Calculated properties

F hopping between interstitial positions in MoC (P-6m2) (fluorine substitutes for and ejects a lattice carbon atom during migration, bottleneck saddle for 3D percolation, 4 Mo and 3 C around F, host C pushed off the lattice sites) was studied in r²SCAN, where its closest F-Mo contact equals 1.92 angstrom, its closest F-C contact equals 2.13 angstrom, its off-centre distance of fluorine from the closest ideal carbon site (vacated) equals 1.34 angstrom and its F hop length equals 2.07 angstrom.
An In atom (bonded to 6 O; to 7 O without the defect; 2.39 Å from the defect) at interstitial H (charge +1; as a hydroxyl; nearest metals Zn at 2.3 Å, In at 2.4 Å, Ga at 2.6 Å, In at 2.6 Å and Ga at 2.8 Å) in amorphous In-Ga-Zn oxide (In:Ga:Zn = 1:2:1) was studied in r²SCAN (remark: such values missed their lab check, which had only other elements; a learned potential made the glass), where its ¹¹⁵In NQCC (C_Q) equals -115 MHz and its asymmetry ηQ of the quadrupole coupling tensor equals 0.23.
Within PBEsol on HSE06 geometries, Ba(Hf)–Cu(i) in baddeleyite-type HfO2 (charge +1, spin 1, about C1 symmetry, nucleus: O with 2 Hf at 2.01 to 2.05 Å, 1 O at 2.04 Å and 1 Ba at 2.44 Å, 3.82 Å from the atom with the most spin) is found to have a Fermi contact hyperfine coupling a_iso of ¹⁷O of -22.1 MHz, a ¹⁷O anisotropic HFCC A_aniso (A∥ = A_iso + 2A_aniso) of -33.3 MHz, a nuclear quadrupole coupling constant of ¹⁷O of -5.74 MHz and a ∫(ρ↑ − ρ↓) dV over the atom's Voronoi cell of 0.406 electrons.
the reaction hfac* + H2O* → Hhfac* + OH* on Ir(100) (Hhfac: hexafluoroacetylacetone (enol), hfac: hexafluoroacetylacetonate) was studied in harmonic transition-state theory on RPBE//rev-vdW-DF2, where its log10 of the reverse rate constant in s⁻¹ at 300 °C, per site at unit coverages equals 9.4.
Within TASK on r2SCAN geometries, Si-doped InSb (F-43m, 9.0×10²⁰ cm⁻³, 6.25% of In sites substituted) (periodically arranged neutral impurities, cell dimensions from r2SCAN+rVV10 for the undoped crystal, no spin-orbit interaction) (remark: the same calculation in HSE06 missed its lab check; the Fermi level is uncertain; the sampled k-points may miss some valleys) is found to have an EF relative to the VB edge of 1.364 eV and an absorption-edge blueshift of 1.058 eV.
Within rev-vdW-DF2, an ordered monolayer of the thiol C6H6S (R-SH → RS* + H*, R = phenyl, H* on a surface anion) on clean (001) surface of monoclinic ZrO2 (areal density 3.73 nm⁻², 1-molecule supercell) (remark: this kind of calculation missed its lab check; such changes were mostly too negative; the surface may rebuild to a lower form) is found to have a work function change upon coating (vacuum level shift, no band bending) of -1.07 eV.
a capacitor at V = 0 (film: wurtzite Zn0.67Mg0.33O (0001), both electrodes: RuAl (001) with Al termination) (film thickness: 8 cation planes, alloy order: zigzag minority-cation chains, electrodes: CsCl-type RuAl strained to the film, interfaces: abrupt, single domain) was studied in r2SCAN+rVV10 (remark: this method missed its lab check; the electrode is strained by up to 5.9%; sensitive to the k-mesh; carriers spilled into the film in r2SCAN+rVV10, so barriers and fields reflect a pinned band edge, not the interface; includes any change in the interface's bonding), where its change in electron barrier height on polarisation reversal (pointing away from the electrode minus towards it) equals 0.33 eV and its eff. screening length equals 0.018 angstrom.
Within HSE06, a near-interfacial V_O defect (neighbor substitution: 2 Hf → 2 La) in the all-amorphous HfO2/SiO2 heterostructure (2.7 Å deep in a-HfO2, measured from interface 1) (remark: one site in one model) is found to have a total spin moment in charge state +1 of 1 Bohr magnetons and a Hirshfeld spin population of the most spin-polarized atom, O, charge state +1 of 0.47 Bohr magnetons.
A C atom (in C2H6Al; bonded to 3 H and Al; one of 2 alike) of the adsorbed product of the step AlMe3 → AlMe2* + Me* on bare Co(0001) (coverage 1.19 per nm²) was studied in PBEsol ΔSCF on r2SCAN+rVV10 geometries (remark: its lab check passed, but had no case like this; the product may have lower forms), where its C 1s binding energy (referenced to the Fermi level, calibrated to one measured line) equals 283.09 eV.
Within PBEsol, the band of the Si-O stretch of OH bonded to Si (the higher in wavenumber of 2 such; 3 modes per cell) at the reacting site after the step O-SiMe3* + Sn(NMe2)4 → O-Sn(NMe2)3* + SiMe3(NMe2) (earlier: SiMe3(NMe2) binds at O-H and loses NMe2 as HNMe2) on α-cristobalite SiO2(101) surface with 4.9 single silanol groups per nm² (slab model with a cell area of 1.6 nm²) (remark: not checked against measurements; the product may have lower forms; rough, from few k-points) is found to have an in-plane IR intensity per cell (x + y) of 150 km/mol.
Within r²SCAN, SiC (P63mc) (B4 structure, tensile axis ∥ [10-10], uniaxial stress state) (remark: this method missed its lab check) is found to have a tensile σ_ideal (first true-stress peak) of 55.4 GPa and a ratio of theoretical strength to Young's modulus (σth/E) of 0.108.
F diffusion into the stepped Rh(211) surface (F coverage 5.6 nm⁻² (4 per cell), least strongly bound atom, lowest-energy subsurface site at depth ≤ 2.15 Å → lowest-energy site at depth 2.15–4.3 Å, others stay on the surface) was studied in BEEF-vdW on rescaled rev-vdW-DF2 geometries (remark: not checked against measurements; metastable, as a structure with a displaced host atom lies lower; the saddle leads to a state with a displaced host atom; not the effective barrier, as the route passes a lower minimum that would trap the atom), where its transition-state energy relative to the initial state, excluding zero-point energy equals 0.52 eV.
An O atom (bonded to 1 In and 2 Ga; 3.48 Å from the defect) at interstitial H (charge +1; as a hydroxyl; nearest metals Ga at 2.4 Å, In at 2.7 Å, Ga at 3.0 Å, Zn at 3.1 Å and Ga at 3.4 Å) in amorphous phase of In-Ga-Zn-O with 1:4:1 cation stoichiometry was studied in LAK on r2SCAN geometries (remark: such values missed their lab check; a learned potential made the glass), where its ¹⁷O quadrupolar coupling constant C_Q equals 6.58 MHz.
Gd on Ta's site in Ta3N5 (Cmcm) (on the 4c site with 6 N neighbours at a mean 2.08 Å) was studied in r²SCAN (remark: this charge state isn't settled), where its net atomic charge of Gd from Bader analysis, defect charge state +2 equals 2.06 e, its net atomic charge of Gd from Bader analysis, defect charge state +1 equals 2.05 e and its net atomic charge of Gd from Bader analysis, defect charge state -2 equals 1.99 e.
Substitutional Ge on the Au site at the 1/2⟨110⟩ 60° dislocation in Au (Fm-3m) (Burgers vector b = 1/2⟨110⟩, ξ = ⟨110⟩, glide on (111), linear defect density of 1 per 8.7 Å) was studied in r2SCAN on PBEsol geometries (remark: this method missed its lab check in other metals), where its Eb to the dislocation, positive if attractive equals 0.13 eV.
Within ωB97M-V/SMD//B3LYP-D4 with 12 explicit outer waters and a learned potential's vibrations, the aqueous conversion of [TiO(C2H4O2)2(H2O)3]²⁺ (octahedral, singlet, ligand bound by 2 carboxyl O, protonated at carboxyl O ×2) to [TiO(C2H4O2)2(H2O)4]²⁺ (pentagonal bipyramidal, singlet, ligand bound by 2 carboxyl O, protonated at carboxyl O ×2) (balanced by liquid water; ligand, in any protonation state: acetate) (remark: not checked against measurements; unsure by about 10 kJ/mol) is found to have a standard ΔG at 25 °C of 24.0 kJ/mol.